When In3 P2 Sb1 (space group P3m1, No. 156) is calculated with PBEsol, the softest optical mode frequency at q = 0 (negative if unstable) is 28.03 cm-1.
When Nb1 Si2 Ti1 (space group Immm, No. 71) is calculated with PBE, the softest optical mode frequency at q = 0 (negative if unstable) is 71.77 cm-1.
When Hf1 N3 Zr2 (space group I4/mmm, No. 139) is calculated with PBEsol, the softest optical mode frequency at q = 0 (negative if unstable) is 144.5 cm-1.
When I1 P1 Zn2 (space group R3m, No. 160) is calculated with SevenNet-l3i5+D3(BJ) (machine-learned potential), the softest optical mode frequency at q = 0 (negative if unstable) is 54.08 cm-1.
We ran PET-OMAD-S (machine-learned potential) on ordered Sn0.5Ge0.25Si0.25 (space group R3m, No. 160) and found that its softest optical mode frequency at q = 0 (negative if unstable) is 42.79 cm-1.
We ran MEAM (force field) on Co1 Cu3 (space group Pm-3m, No. 221) and found that its softest optical mode frequency at q = 0 (negative if unstable) is 155.0 cm-1.
We ran MACE-MPA-0+D3(BJ) (machine-learned potential) on half-Heusler TiNiSi and found that its softest optical mode frequency at q = 0 (negative if unstable) is 257.1 cm-1.
We ran MACE-MPA-0 (machine-learned potential) on BiVN2F2 (space group Cmmm) and found that its softest optical mode frequency at q = 0 (negative if unstable) is -150.4 cm-1.
We ran SevenNet-l3i5+D3(BJ) (machine-learned potential) on Ga3 S2 Se1 (space group C2/m, No. 12) and found that its softest optical mode frequency at q = 0 (negative if unstable) is 52.49 cm-1.
When Au1 Co1 Si2 (space group Pmc2_1, No. 26) is calculated with PET-OMat-S (machine-learned potential), the softest optical mode frequency at q = 0 (negative if unstable) is 46.78 cm-1.
When Ga5PAs2Sb2 (space group Imm2) is calculated with PET-MAD-S 1.6 (machine-learned potential), the softest optical mode frequency at q = 0 (negative if unstable) is 57.81 cm-1.
We ran MACE-MPA-0 (machine-learned potential) on Al2 Co1 (space group P2/m, No. 10) and found that its softest optical mode frequency at q = 0 (negative if unstable) is 105.4 cm-1.
When Al2 Cu1 Ti1 (space group Imm2, No. 44) is calculated with EAM (force field) (remark: doubtful: it relaxed to a cell whose proportions differ from the given one's by over 8%), the softest optical mode frequency at q = 0 (negative if unstable) is 89.59 cm-1.
We ran PBEsol on Mg3 Sn1 (space group P6_3/mmc, No. 194) and found that its softest optical mode frequency at q = 0 (negative if unstable) is 78.21 cm-1.
We ran PBEsol on C2 Hf1 Si1 (space group P6_3mc, No. 186) and found that its softest optical mode frequency at q = 0 (negative if unstable) is 45.76 cm-1.
When Pb4 Se5 Sn1 (space group I4/mmm, No. 139) is calculated with MACE-MPA-0 (machine-learned potential), the softest optical mode frequency at q = 0 (negative if unstable) is -55.53 cm-1.
When Bi1 P1 Pd2 Sr1 (space group I4mm, No. 107) is calculated with MACE-MPA-0 (machine-learned potential), the softest optical mode frequency at q = 0 (negative if unstable) is -55.95 cm-1.
We ran MACE-MPA-0 (machine-learned potential) on RuNiGe2 (space group P21) and found that its softest optical mode frequency at q = 0 (negative if unstable) is 98.54 cm-1.
When ordered In0.4Ga0.6As0.8Sb0.2 (space group R3m, No. 160) is calculated with PET-OMAD-S (machine-learned potential), the softest optical mode frequency at q = 0 (negative if unstable) is 29.61 cm-1.
When Mo5Se7Te3 (space group Cm) is calculated with PET-OMAD-S+D3(BJ) (machine-learned potential), the softest optical mode frequency at q = 0 (negative if unstable) is 51.60 cm-1.
When Al1 As3 Ga1 In1 (space group Imm2, No. 44) is calculated with PBEsol, the softest optical mode frequency at q = 0 (negative if unstable) is 56.28 cm-1.
When In2TeSe (space group P4/mmm) is calculated with PBE, the softest optical mode frequency at q = 0 (negative if unstable) is -40.65 cm-1.
When PdNiIn3 (space group P3m1) is calculated with PET-OMat-S (machine-learned potential), the softest optical mode frequency at q = 0 (negative if unstable) is 88.04 cm-1.
When HfTi2N3 (space group I4/mmm) is calculated with PET-OMAD-S (machine-learned potential), the softest optical mode frequency at q = 0 (negative if unstable) is 154.5 cm-1.